triclinic ZnCdAl<sub>2</sub>I<sub>8</sub> (P1) by r2SCAN+D3(BJ)-ATM (remark: doubtful) → hole effective mass m<sub>h</sub>* harmonically averaged over directions 1.849 m_e
monoclinic CaPbGa<sub>2</sub>O<sub>5</sub> (Cm) by DFT-PBEsol → hole effective mass m<sub>h</sub>* harmonically averaged over directions 1.241 m_e, G<sub>VRH</sub> 49.63 GPa, VRH-averaged elastic modulus E 132.0 GPa, maximum phonon frequency at Γ (simulation cell) 732.1 cm⁻¹, energy relative to the composition-weighted average of Ca<sub>2</sub>Ga<sub>2</sub>O<sub>5</sub> and Pb<sub>2</sub>Ga<sub>2</sub>O<sub>5</sub> in their Ima2 forms 14.94 meV per atom, Poisson's ratio (Hill) 0.330
Sr2Ag2AsPO8 (Amm2) by DFT-r2SCAN (remark: doubtful) → hole effective mass m<sub>h</sub>* harmonically averaged over directions 1.781 m_e
BeHgZn2S4 (R3m, #160) by DFT-r2SCAN → hole effective mass m<sub>h</sub>* harmonically averaged over directions 0.535 m_e